Simulation summary

Zn substituted at the Ru position in non-crystalline Ru46W28N26, mean over sites by r2SCAN meta-GGA (remark: not checked against measurements; a learned potential made the glass; only 2 sites gave a value; sites were chosen for an easy hop of the host's atom) => binding energy to a neighbouring Ru vacancy (positive if they attract) 0.31 eV
V substituted at the Ru position in non-crystalline Ru50Zr50, mean over sites by RPBE on r²SCAN geometries (remark: not checked against measurements; a learned potential made the glass; some hops differ from the host atom's; sites were chosen for an easy hop of the host's atom) => binding energy to a neighbouring Ru vacancy (positive if they attract) -0.28 eV
P substituted at the Ru position in non-crystalline Ru72B28, mean over sites by r2SCAN meta-GGA (remark: not checked against measurements; a learned potential made the glass; some hops differ from the host atom's; sites were chosen for an easy hop of the host's atom) => binding energy to a neighbouring Ru vacancy (positive if they attract) 0.37 eV